Computed values

gaseous YCl3 (name: yttrium trichloride) was studied in ωB97X-D3(BJ), where its Hirshfeld charge on the Y atom equals 0.87 e and its Hirshfeld charge on each Cl atom equals -0.29 e.